Simulation summary

transition-state theory on HSE06-D3(BJ)//r2SCAN+rVV10 run on amorphous SiO2 with 4.1 OH/nm², reaction [C6H14Si]H* + RuO4 → [C6H14Si]ORuO2(OH)* at a full inhibitor layer of butyl(dimethylamino)dimethylsilane (bound by SiMe2(nBu)(NMe2) + H* → SiC6H15* + C2H7N; 2.1 per nm²), less one molecule per cell,, 1.45 nm² slab cell, gas phase at 10 Pa (remark: not checked against measurements; one patch of a glass that a learned potential made; the slab has a lower form; with estimated vibrations) finished: log₁₀ of the net reaction rate per surface site (s⁻¹) at 150 °C, side reactions ignored = -5.7, log₁₀ of the net reaction rate per surface site (s⁻¹) at 250 °C, side reactions ignored = -4.5, log₁₀ of the net reaction rate per surface site (s⁻¹) at 350 °C, side reactions ignored = -3.6